DFT results

Task: estimate the scalar-relativistic r²SCAN result for the isolated neutral Cd–In diatomic system (unrestricted formalism, lowest electronic state obtained).
Answer: net unpaired electron count at an internuclear distance of 2.6 Å 1 and net unpaired electron count at an internuclear distance of 2.8 Å 1

Task: estimate the RPBE//rev-vdW-DF2 result for a layer of adsorbed CH$_3$C on Si-terminated hexagonal MoSi$_2$(10$\bar{1}$1) (surface cell area 1.07 nm²) (remark: not checked against measurements).
Answer: mean formation energy per adsorbate at 0.9 per nm², against CH$_4$(g) and H$_2$(g) 2.35 eV, mean formation energy per adsorbate at 2.8 per nm², against CH$_4$(g) and H$_2$(g) 2.34 eV, mean formation energy per adsorbate at 3.7 per nm², against CH$_4$(g) and H$_2$(g) 2.43 eV, mean formation energy per adsorbate at 5.6 per nm², against CH$_4$(g) and H$_2$(g) 2.53 eV and mean formation energy per adsorbate at 6.6 per nm², against CH$_4$(g) and H$_2$(g) 2.61 eV

Q: What does scalar-relativistic LDA give for the isolated neutral Os–Pt diatomic system (lowest state found, referenced to the free atoms) (remark: not checked against measurements)?
A: The pair potential V(r) at r = 1 Å is 306.2 eV.

Q: What does r²SCAN ΔSCF on r²SCAN+rVV10 geometries give for an F atom (bonded to Ge of the surface; F-surface Ge 1.76 Å) of reacted XeF2 (split into Xe (with no bond to the surface) and 2 × F (on Ge)) on bare Ge(100), with buckled dimers (p(2×2)) (coverage 0.78 per nm²) (remark: its lab check passed, but had no case like this; other products may be lower)?
A: The F 1s XPS peak position on a binding-energy scale zeroed at the adsorbate-free surface's vacuum level and calibrated with one measured line is 688.93 eV.